First-principles data

Crystal, Space group, Case, Functional, Remark, Defect formation energy [eV]
rhombohedral ordered ZnSn0.5Ge0.5O3, No. 146, "neutral Zn antisite on the Ge site (Zn(Ge)), 40 atoms per supercell, pure elements as reference", MACE-MPA-0 (machine-learned potential), -, 2.8
rhombohedral chromic fluoride, No. 167, "neutral vacancy on the F sublattice (V(F)), 32-atom supercell, Cr-rich conditions", SCAN, doubtful: it includes the strain energy of another functional's geometry, 1.1
trigonal indium gallium aluminum phosphide (In3Ga2AlP6), No. 156, "neutral Ga antisite on the In site (Ga(In)) (site 3 of 3), 36 atoms per supercell, pure elements as reference", PBE+D4, doubtful: it includes the strain energy of another functional's geometry, -0.4
AlB2-type TaB2, P6/mmm, "neutral O interstitial, 24-atom cell, B-rich", GGA-PBEsol, doubtful, 2.4